- HgMgS₂ (P3m1, #156), +1% uniaxial strain along [0001]: PBE average Poisson strain -0.293 %
- MnFe₃Ni₄ (I4/mmm, #139), +1.5% uniaxial strain along [001]: PBE average Poisson strain -0.878 %
- Ga₃PAs₂ (P3m1, #156), -3% uniaxial strain along [1-100]: PBEsol average Poisson strain 0.704 %
- Ge₂InSbTe₅ (P3m1, #156), -1.6% uniaxial strain along [1-100]: r2SCAN+rVV10 average Poisson strain 0.586 %
- hexagonal Lu₂O₃, -0.8% uniaxial strain along [0001]: PBE average Poisson strain 0.198 %
- tetragonal rutile VO₂, +1% uniaxial strain along [001]: PBEsol average Poisson strain -0.286 %
- B₂AsSb (R3m, #160), +2% uniaxial strain along [0001]: PBEsol average Poisson strain -0.233 %
- Cr₂Se₃ (R-3, #148), +2.25% uniaxial strain along [0001]: PBEsol average Poisson strain -0.620 %
- ilmenite NiTiO3 (R-3), -1.2% uniaxial strain along [1-100]: PBE average Poisson strain 0.404 %
- Tc₂Al (I4/mmm, #139), -1.5% uniaxial strain along [001]: PBEsol average Poisson strain 0.551 %
- ScV2N2Br (P-6m2), +4.5% uniaxial strain along [1-100]: PBEsol average Poisson strain -0.727 %
- GeSi₄ (R3m, #160), +1.5% uniaxial strain along [11-20]: PBEsol average Poisson strain -0.326 %
- KNa₃In₂Al₂ (P-4m2, #115), -0.5% uniaxial strain along [110]: PBEsol average Poisson strain 0.138 %
- MoVS2Te2 (P3m1), -1.5% uniaxial strain along [1-100]: PBE+D3(BJ) average Poisson strain 0.310 %
- SrCaZrTiO₆ (P-42c, #112), -1% uniaxial strain along [001]: LDA average Poisson strain 0.301 %
- Lu₃NiGa₅ (P-62m, #189), -1% uniaxial strain along [0001]: PBE average Poisson strain 0.246 %